VWN2 (Imm2) by PBE => density of states within about 0.2 eV of the Fermi level 0.527 states/eV per atom, mean Fermi velocity 3.843 10⁵ m/s